Simulation summary

Calculations on tin-doped diamond (Fd-3m, 3.12% of C sites substituted, 5.5×10²¹ cm⁻³) (periodic array of neutral dopants, at the undoped r2SCAN lattice, no spin-orbit coupling) with LAK on r2SCAN geometries (remark: not checked against measurements; other states lie between the host-like edges) yield an energy separation of filled and empty bands in the doped crystal at the calculated k-points of 3.686 eV.
Calculations on β-Ga<sub>2</sub>O<sub>3</sub> (space group C2/m) doped with 1.6×10²¹ cm⁻³ Pb (4.17% substitution on the Ga sublattice) (periodic array of neutral dopants, site beside 6 O, at the undoped r2SCAN lattice, site symmetry m, no spin-orbit coupling) with HSE06 on r2SCAN geometries (remark: not checked against measurements; another form is close in energy, and other methods may prefer it) yield an energy separation of filled and empty bands in the doped crystal at the calculated k-points of 0.716 eV.
Calculations on InGaZnO4 (R3m) with As on 11.1% of the Ga sites (1.4×10²¹ cm⁻³) (crystal with Ga and Zn in separate layers, periodic array of neutral dopants, at the undoped r2SCAN lattice, site symmetry m, no spin-orbit coupling) with HSE06 on r2SCAN geometries (remark: not checked against measurements; another form is close in energy, and other methods may prefer it) yield an energy separation of filled and empty bands in the doped crystal at the calculated k-points of 1.799 eV.
With LAK on r2SCAN geometries, we obtain for Mn-doped 3C-SiC (F-43m) with 3.12% of the C sites substituted (1.5×10²¹ cm⁻³) (periodic array of neutral dopants, at the undoped r2SCAN lattice, site symmetry m, no spin-orbit coupling) (remark: not checked against measurements; another form is close in energy, and other methods may prefer it) an energy separation of filled and empty bands in the doped crystal at the calculated k-points of 0.367 eV.
With HSE06 on r2SCAN geometries, we obtain for Mg-doped 3C-SiC (F-43m) with 6.25% of the C sites substituted (3.0×10²¹ cm⁻³) (periodic array of neutral dopants, at the undoped r2SCAN lattice, site symmetry 3m, no spin-orbit coupling) (remark: not checked against measurements; another form is close in energy, and other methods may prefer it) an energy separation of filled and empty bands in the doped crystal at the calculated k-points of 0.541 eV.
With TASK on r2SCAN geometries, we obtain for oxygen-doped SiGe (F-43m) with a dopant concentration of 7.3×10²⁰ atoms/cm³ (3.12% of the silicon replaced) (ordered alloy, periodic array of neutral dopants, at the undoped r2SCAN lattice, site symmetry 3m, no spin-orbit coupling) (remark: not checked against measurements; another form is close in energy, and other methods may prefer it; other states lie between the host-like edges) an energy separation of filled and empty bands in the doped crystal at the calculated k-points of 0.328 eV.
With TASK on r2SCAN geometries, we obtain for oxygen-doped AlSb (F-43m) with a dopant concentration of 5.4×10²⁰ atoms/cm³ (3.12% of the antimony replaced) (periodic array of neutral dopants, at the undoped r2SCAN+rVV10 lattice, site symmetry 3m, no spin-orbit coupling) (remark: not checked against measurements; other states lie between the host-like edges) an energy separation of filled and empty bands in the doped crystal at the calculated k-points of 0.818 eV.
With LAK on r2SCAN+rVV10 geometries, we obtain for nitrogen-doped γ-InSe, R3m, with N substituting for 3.12% of the Se atoms (5.3×10²⁰ /cm³) (bulk layered crystal, periodic array of neutral dopants, site beside 3 In (in its layer's upper half, along z), at the undoped r2SCAN+rVV10 lattice, site symmetry 3m, no spin-orbit coupling) (remark: not checked against measurements; another form is close in energy, and other methods may prefer it; its carriers are neither clearly free nor bound) an energy separation of filled and empty bands in the doped crystal at the calculated k-points of 0.056 eV.